Simulation summary

When the band of the Si-O stretch of O bonded to Hf and Si (mixed with the Hf-O stretch of O bonded to Hf and Si; one mode per cell) at the reacting site after the step Hf-O-H* + HfCl4 → Hf-O-HfCl3* + HCl (earlier: HfCl4 binds at O-H and loses Cl as HCl, then H2O replaces the grafted group's Cl with OH, releasing HCl (three times)) on SiO2(101) (α-cristobalite, 4.9 single silanols/nm²) (1.6 nm² surface cell) is calculated with DFT (PBEsol) (remark: not checked against measurements; the product may have lower forms; rough, from few k-points), the in-plane IR intensity per cell (x + y) is 240 km/mol.
We ran DFT (PBEsol) on the band of the bend of SiH bonded to two Cl and Si (2 modes per cell) at the reacting site after the step SiH2Cl2(g) → SiHCl2* + H* (at two neighbouring top atoms (bare Si and bare Si)) on Si(111) covered with hydrogen except at the reacting site (1.2 nm² surface cell) (remark: not checked against measurements; the product may have lower forms; rough, from few k-points) and found that its in-plane IR intensity per cell (x + y) is 84 km/mol.